[r2SCAN meta-GGA] Y2Hf3CN4 in R-3m: net magnetization = 0.00 Bohr magnetons per atom
[HSE06 hybrid DFT] LiCuHgSiS4 in I-4: net magnetization = 0.00 Bohr magnetons per atom
[r2SCAN meta-GGA] Mo3NiGe3Si in R3: net magnetization = 0.00 Bohr magnetons per atom
[r²SCAN+U] Cu5V12O30 in P-1 (remark: the magnetic order is undecided): net magnetization = 0.15 Bohr magnetons per atom
[r²SCAN+U] Mn2ScSbO6 in P1: net magnetization = 0.00 Bohr magnetons per atom
[r²SCAN+rVV10] BaMgI4 in I41/a: net magnetization = 0.00 Bohr magnetons per atom
[HSE06 hybrid DFT] Ag3SbS4 in Pmn21: net magnetization = 0.00 Bohr magnetons per atom
[r²SCAN+D4] SiSe2 in Fdd2: net magnetization = 0.00 Bohr magnetons per atom
[r²SCAN+rVV10] Cs2Te2 in Pbam: net magnetization = 0.00 Bohr magnetons per atom
[r2SCAN meta-GGA] Fe6CoAu2 in P4/nmm (remark: the magnetic order is undecided): net magnetization = 2.03 Bohr magnetons per atom
[r²SCAN+U] La8Mg4Ga2Ge2O23 in P1: net magnetization = 0.00 Bohr magnetons per atom
[r2SCAN meta-GGA] Re4TcC3 in Cmcm: net magnetization = 0.00 Bohr magnetons per atom
[HSE06 hybrid DFT] GaPO4 in P21/c: net magnetization = 0.00 Bohr magnetons per atom
[r2SCAN meta-GGA] Y6ZnS4 in Cmcm: net magnetization = 0.00 Bohr magnetons per atom
[HSE06 hybrid DFT] La5Al3Ti3O18 in P3: net magnetization = 0.00 Bohr magnetons per atom
[r2SCAN meta-GGA] ZrW2N4 in Pbcn: net magnetization = 0.00 Bohr magnetons per atom
[r2SCAN meta-GGA] Hf16C15 in R-3m: net magnetization = 0.00 Bohr magnetons per atom
[r²SCAN+U] CuCoVO4 in Cmcm (remark: the magnetic order is undecided): net magnetization = 0.43 Bohr magnetons per atom
[HSEsol] La12AgBiMg5Pt5O36 in P-1: net magnetization = 0.00 Bohr magnetons per atom
[r2SCAN meta-GGA] Ag3NbS4 in Pmn21: net magnetization = 0.00 Bohr magnetons per atom
[r2SCAN meta-GGA] Li2Pd2B in P4/mbm: net magnetization = 0.00 Bohr magnetons per atom
[r2SCAN meta-GGA] Cs2Nb5O8 in P4/mmm: net magnetization = 0.00 Bohr magnetons per atom
[r2SCAN meta-GGA] TbPdGa in Pnma (remark: 4f moments left out): net magnetization = 0.00 Bohr magnetons per atom
[r2SCAN meta-GGA] Ca5Pt2ICl in I4/mcm: net magnetization = 0.00 Bohr magnetons per atom